Simulation summary

We ran WC on Sb substituting for Ge in HfGeO4 (P-421m) (1 in 4) (remark: doubtful: it includes the strain energy of another functional's geometry) and found that its substitution energy is 1.76 eV. When a (10-10) slab of Sc<sub>3</sub>PtGa<sub>5</sub> (P-62m) (17.2 Å film) is calculated with HSEsol, the work function is 3.90 eV. We ran DFT-PBEsol on a (100) slab of IrPd<sub>2</sub>Zn<sub>5</sub> (I4/mmm) (9.7 Å film) and found that its work function is 4.72 eV. We ran PBEsol+U on Pu<sub>2</sub>SOF<sub>2</sub> (P-4m2) (remark: doubtful: it includes the strain energy of another functional's geometry) and found that its energy of mixing from PuOF and PuSF in the P4/nmm structure is 173.6 meV/atom. When the (101) surface of Ba5Sr4Mg (P4/mmm) (12.9 Å film) is calculated with DFT-PBEsol, the density of states within about 0.2 eV of the Fermi level is 1.634 states/eV per atom. When the (010) surface of CsMgInAs2 (C2/m) (4.4 Å film) is calculated with AM05, the electron affinity is 2.52 eV. We ran DFT-r2SCAN on Sc<sub>2</sub>Al<sub>3</sub>Ge<sub>2</sub> (C2/m) and found that its bulk modulus is 94 GPa. We ran r2SCAN+rVV10 on a (010) slab of AgSnInSe<sub>3</sub> (Cmcm) (13.4 Å film) and found that its electron affinity is 3.96 eV. When the (11-20) surface of BaHfAs2 (R-3m) (6.0 Å film) is calculated with DFT-PBEsol, the density of states within about 0.2 eV of the Fermi level is 0.655 states/eV per atom. When MgPb<sub>5</sub>Cu<sub>4</sub>In<sub>4</sub> (C2/m) is calculated with BEEF-vdW (remark: doubtful: it includes the strain energy of another functional's geometry), the energy of mixing from Mg3Cu2In2 and Pb3Cu2In2 in the Cmmm structure is -1.593 meV/atom. We ran optPBE-vdW on Zr<sub>6</sub>AlGaSe<sub>2</sub> (Amm2) and found that its formation energy is -0.68 eV/atom. When a neutral vacancy on the Mg sublattice in a sheet of Mg<sub>2</sub>SeI<sub>2</sub> (35-atom cell, from the pure elements) is calculated with DFT-r2SCAN, the formation energy is 5.06 eV. We ran DFT-PBEsol on Sn replacing Mg in antifluorite magnesium methanide (1 in 32) (remark: doubtful: the moment doesn't fit the electron count, so bands are partly filled on this k-mesh) and found that its net spin moment of the cell is 0.963 μB and its largest spin moment on one atom is 0.009 μB. When HfTi<sub>2</sub>Pt<sub>2</sub>NiAl<sub>3</sub> (Amm2) is calculated with DFT-PBEsol (remark: doubtful: the cell and its end members may not have kept one structure), the energy of mixing from Hf3Pt2NiAl3 and Ti3Pt2NiAl3 in the P-62m structure is 13.40 meV/atom. When Bi substituting for Hg in Hg3AsS4Br (P63mc) (1 in 12) is calculated with MACE-MPA-0 (machine-learned potential), the substitution energy is 0.19 eV. We ran DFT-r2SCAN on a neutral Hg-on-Cd antisite (next to 3 S and 1 Te) in Cd4HgS3Te2 (Cm) (30-atom cell, from the pure elements) and found that its formation energy is 1.07 eV. We ran r2SCAN+D4 on a neutral vacancy on the Zn sublattice (site 3 of 4) in AgCu<sub>4</sub>Zn<sub>8</sub> (C2/m) (26-atom cell, from the pure elements) (remark: doubtful) and found that its formation energy is 1.32 eV. When a (100) slab of In<sub>4</sub>AlAs<sub>2</sub>Sb<sub>3</sub> (Imm2) (8.9 Å film) is calculated with PET-MAD-S 1.6 (machine-learned potential), the surface energy is 0.50 J/m2. We ran DFT-r2SCAN on Co<sub>6</sub>AgCu<sub>7</sub> (Amm2) and found that its density of states within about 0.4 eV of the Fermi level is 0.630 states/eV per atom, its spin polarisation near the Fermi level is -52.48 % and its largest spin moment on one atom is 1.987 μB. We ran r2SCAN+SOC on Bi replacing P (site 3 of 5) in Nb<sub>8</sub>AsP<sub>7</sub> (Amm2) (1 in 14) (remark: doubtful: it includes the strain energy of another functional's geometry) and found that its substitution energy is 3.91 eV. When NaTi<sub>2</sub>TaO<sub>6</sub> (R-3) is calculated with DFT-r2SCAN (remark: doubtful: it includes the strain energy of another functional's geometry), the formation energy is -2.87 eV/atom. When Al replacing Ge (next to 2 Ge, 5 Hf and 4 Mo) in Hf<sub>5</sub>Mo<sub>5</sub>Ge<sub>6</sub> (P321) (1 in 12) is calculated with SG4 (remark: doubtful: the average over energy may be far from the value at the Fermi level itself, and can even change the other way), the density of states within about 0.4 eV of the Fermi level is 0.671 states/eV per atom. We ran DFT-HSE06 on magnesium pyrovanadate (Mg<sub>2</sub>V<sub>2</sub>O<sub>7</sub>) (C2/m) and found that its computed smallest direct gap is 4.358 eV. We ran LAK on rocksalt columbium carbide (Fm-3m) and found that its density of states within about 0.4 eV of the Fermi level is 0.350 states/eV per atom.